Calculated properties

## amorphous Ta2O5, Yb on Ta's site, mean over sites
r²SCAN results
remark: the same calculation in HSE06 failed its lab check; a learned potential made the glass
trap level E_t − E_v (0/-1): 0.86 eV
trap level E_t − E_v (-1/-2): 0.58 eV
trap level E_t − E_v (-2/-3): 3.44 eV
trap level E_t − E_v (0/-2): 0.72 eV

## a-GeO₂, oxygen interstitial, mean across sites
r²SCAN results
remark: the same calculation in HSE06 failed its lab check; a learned potential made the glass
trap level E_t − E_v (+1/0): 0.72 eV
trap level E_t − E_v (0/-1): 2.58 eV
trap level E_t − E_v (-1/-2): 2.11 eV
trap level E_t − E_v (0/-2): 2.34 eV

## a-TiO₂, calcium atom occupying a titanium site, mean across sites
HSE results
remark: this method failed its lab check; a learned potential made the glass
trap level E_t − E_v (0/-1): 2.46 eV
trap depth E_c − E_t (0/-1): 1.78 eV
trap level E_t − E_v (-1/-2): 1.12 eV
trap depth E_c − E_t (-1/-2): 3.12 eV
trap level E_t − E_v (0/-2): 1.79 eV
trap depth E_c − E_t (0/-2): 2.45 eV

## amorphous LaAlO3, interstitial Na, mean over sites
HSE results
remark: this method failed its lab check; a learned potential made the glass
trap level E_t − E_v (+1/0): 4.72 eV
trap depth E_c − E_t (+1/0): 0.54 eV

## a-ZrO₂, europium atom occupying a zirconium site, mean across sites
HSE results
remark: this method failed its lab check; a learned potential made the glass
trap level E_t − E_v (0/-1): 1.02 eV
trap depth E_c − E_t (0/-1): 4.19 eV
trap level E_t − E_v (-1/-2): 4.13 eV
trap depth E_c − E_t (-1/-2): 1.08 eV

## amorphous Al2O3, interstitial Al, mean over sites
HSE results
remark: this method failed its lab check; a learned potential made the glass
trap level E_t − E_v (+3/+2): 3.79 eV
trap depth E_c − E_t (+3/+2): 1.67 eV
trap level E_t − E_v (+2/+1): 3.38 eV
trap depth E_c − E_t (+2/+1): 2.08 eV
trap level E_t − E_v (+3/+1): 3.59 eV
trap depth E_c − E_t (+3/+1): 1.88 eV

## a-AlN, germanium atom occupying an aluminum site, mean across sites
HSE results
remark: this method failed its lab check in oxides; a learned potential made the glass
trap level E_t − E_v (+1/0): 2.37 eV
trap depth E_c − E_t (+1/0): 1.14 eV
trap level E_t − E_v (0/-1): 1.99 eV
trap depth E_c − E_t (0/-1): 1.53 eV
trap level E_t − E_v (+1/-1): 2.18 eV
trap depth E_c − E_t (+1/-1): 1.33 eV

## a-TeO₂, fluorine atom occupying an oxygen site, mean across sites
HSE results
remark: this method failed its lab check; a learned potential made the glass
trap level E_t − E_v (+1/0): 2.96 eV
trap depth E_c − E_t (+1/0): 0.97 eV

## a-SiN₁.₃₃₃, magnesium atom occupying a silicon site, mean across sites
HSE results
remark: this method failed its lab check in oxides; a learned potential made the glass
trap level E_t − E_v (-1/-2): 1.00 eV
trap depth E_c − E_t (-1/-2): 3.21 eV

## a-ZnSnO₃, nitrogen atom occupying an oxygen site, mean across sites
r²SCAN results
remark: the same calculation in HSE06 failed its lab check; a learned potential made the glass
trap level E_t − E_v (+1/0): 0.51 eV
trap level E_t − E_v (0/-1): 0.92 eV
trap level E_t − E_v (+1/-1): 0.71 eV

## a-HfSiO₄, lanthanum atom occupying a hafnium site, mean across sites
HSE results
remark: this method failed its lab check; a learned potential made the glass
trap level E_t − E_v (0/-1): 1.47 eV
trap depth E_c − E_t (0/-1): 4.47 eV

## a-Al₂HfO₅, cobalt atom occupying a hafnium site, mean across sites
HSE results
remark: this method failed its lab check; a learned potential made the glass; often metastable
trap level E_t − E_v (-2/-3): 5.67 eV
trap depth E_c − E_t (-2/-3): 0.06 eV

## hydrogenated amorphous silicon, with 10% H, holes trapped by the film itself, mean across sites
HSE results
remark: this method failed its lab check in oxides; a learned potential made the glass
trap level E_t − E_v (+1/0): 0.19 eV
trap depth E_c − E_t (+1/0): 1.29 eV

## a-Hf₂Si₂N₂O₅, holes trapped by the film itself, mean across sites
r²SCAN results
remark: the same calculation in HSE06 failed its lab check in oxides; a learned potential made the glass
trap level E_t − E_v (+2/+1): -0.08 eV
trap level E_t − E_v (+1/0): 0.18 eV
trap level E_t − E_v (+2/0): 0.05 eV

## a-Nb₂O₅, gallium atom occupying a niobium site, mean across sites
r²SCAN results
remark: the same calculation in HSE06 failed its lab check; a learned potential made the glass
trap level E_t − E_v (0/-1): 1.42 eV
trap level E_t − E_v (-1/-2): 0.44 eV
trap level E_t − E_v (-2/-3): 3.23 eV
trap level E_t − E_v (-3/-4): 3.42 eV
trap level E_t − E_v (0/-2): 0.93 eV

## a-WO₃, oxygen interstitial, mean across sites
HSE results
remark: this method failed its lab check; a learned potential made the glass; often metastable
trap level E_t − E_v (0/-1): 2.63 eV
trap depth E_c − E_t (0/-1): 1.14 eV

## amorphous Sc2O3, P on Sc's site, mean over sites
HSE results
remark: this method failed its lab check; a learned potential made the glass
trap level E_t − E_v (+2/0): 3.65 eV
trap depth E_c − E_t (+2/0): 1.84 eV

## a-HfO₂, carbon interstitial defect, mean across sites
r²SCAN results
remark: the same calculation in HSE06 failed its lab check; a learned potential made the glass
trap level E_t − E_v (-2/-3): 3.57 eV
trap level E_t − E_v (-3/-4): 2.87 eV
trap level E_t − E_v (+4/+2): 2.04 eV
trap level E_t − E_v (+2/0): 2.90 eV
trap level E_t − E_v (+1/-1): 2.87 eV
trap level E_t − E_v (0/-2): 2.78 eV

## amorphous MgAl2O4, Te on Al's site, mean over sites
HSE results
remark: this method failed its lab check; a learned potential made the glass
trap level E_t − E_v (+3/+2): 1.43 eV
trap depth E_c − E_t (+3/+2): 3.75 eV
trap level E_t − E_v (+2/+1): 0.84 eV
trap depth E_c − E_t (+2/+1): 4.33 eV
trap level E_t − E_v (+1/0): 3.89 eV
trap depth E_c − E_t (+1/0): 1.29 eV

## amorphous Y2O3, interstitial Ag, mean over sites
HSE results
remark: this method failed its lab check; a learned potential made the glass
trap level E_t − E_v (0/-1): 3.49 eV
trap depth E_c − E_t (0/-1): 1.66 eV
trap level E_t − E_v (+3/+1): 1.07 eV
trap depth E_c − E_t (+3/+1): 4.09 eV
trap level E_t − E_v (+1/-1): 3.72 eV
trap depth E_c − E_t (+1/-1): 1.44 eV

## a-Ga₂O₃, phosphorus atom occupying a gallium site, mean across sites
HSE results
remark: this method failed its lab check; a learned potential made the glass; often metastable
trap level E_t − E_v (0/-1): 4.80 eV
trap depth E_c − E_t (0/-1): -1.04 eV

## a-La₂O₃, sodium atom occupying a lanthanum site, mean across sites
HSE results
remark: this method failed its lab check; a learned potential made the glass
trap level E_t − E_v (0/-1): 1.89 eV
trap depth E_c − E_t (0/-1): 2.83 eV
trap level E_t − E_v (-1/-2): 0.98 eV
trap depth E_c − E_t (-1/-2): 3.74 eV
trap level E_t − E_v (0/-2): 1.44 eV
trap depth E_c − E_t (0/-2): 3.29 eV

## a-InGaZnO₄, gold interstitial defect, mean across sites
r²SCAN results
remark: the same calculation in HSE06 failed its lab check; a learned potential made the glass
trap level E_t − E_v (+3/+2): 0.63 eV
trap level E_t − E_v (+2/+1): 0.25 eV
trap level E_t − E_v (+1/0): 2.36 eV
trap level E_t − E_v (0/-1): 1.40 eV
trap level E_t − E_v (+3/+1): 0.44 eV
trap level E_t − E_v (+1/-1): 1.93 eV

## amorphous SiO2, Si on O's site, mean over sites
HSE results
remark: this method failed its lab check; a learned potential made the glass; HSE06 spreads holes too much in silica
trap level E_t − E_v (-1/-2): 7.00 eV
trap depth E_c − E_t (-1/-2): 0.49 eV
trap level E_t − E_v (+2/0): 3.19 eV
trap depth E_c − E_t (+2/0): 4.31 eV
trap level E_t − E_v (0/-2): 6.52 eV
trap depth E_c − E_t (0/-2): 0.97 eV